First-principles data

CoCu2In2 (P3m1), at 16 GPa
functional: PET-OMat-S (machine-learned potential)
remark: without LO-TO splitting
highest zone-center phonon frequency: 270 cm⁻¹

Mo-Au compound Mo3Au2 (#139)
functional: DFT-PBEsol
density of states within about 0.2 eV of the Fermi level: 0.833 states/eV per atom
shear modulus (Hill average): 62.26 GPa
Young's modulus (Hill average): 170.2 GPa
elastic constant C11: 236.3 GPa
elastic constant C12: 190.1 GPa
elastic constant C13: 195.5 GPa

Pd-Pt-Pb compound PdPt2Pb2 (#166)
functional: DFT-HSE06
formation energy: -0.3 eV per atom

Fe-Pd-Cu compound FePd2Cu (#123)
functional: rev-vdW-DF2
net magnetic moment: 0.9 μB per atom

barium magnesium phosphide BaMg5P4 (#164)
functional: r2SCAN+SOC
mean electron effective mass: 0.45 electron masses

bismuth niobium oxide BiNbO4 (#36)
functional: AM05
hole mass (harmonic mean over directions): 1.506 m_e

YNiGa (P-6m2)
functional: DFT-PBEsol
remark: without LO-TO splitting
highest zone-center phonon frequency: 231 cm⁻¹

V2Al3 (C2/m), +2% uniaxial strain along [001], other dimensions held
functional: DFT-HSE06
lowest optical phonon at the zone centre (negative if imaginary): 185.8 cm⁻¹

InAl3B2Sb6 (#156)
functional: N12
formation energy: 0.3 eV per atom

Hf3VC2N2 (P4mm)
functional: DFT-PBEsol
net magnetic moment: 0.0 μB per atom

W-Nb compound W4Nb3 (#160)
functional: MACE-MPA-0 (machine-learned potential)
shear modulus (Hill average): 97.11 GPa
Young's modulus (Hill average): 262.3 GPa
elastic constant C11: 418.6 GPa
elastic constant C12: 218.4 GPa
elastic constant C13: 244.8 GPa
elastic constant C33: 378.8 GPa

NaBiSSe (#160)
functional: PET-OMAD-S (machine-learned potential)
lowest optical phonon at the zone centre (negative if imaginary): 83.03 cm⁻¹
mean lattice thermal conductivity at 300 K: 1.385 W/(m K)
lattice thermal conductivity across the c axis at 300 K: 1.701 W/(m K)
lattice thermal conductivity along the c axis at 300 K: 0.752 W/(m K)
mean lattice thermal conductivity at 300 K with a single isotope of each element: 1.387 W/(m K)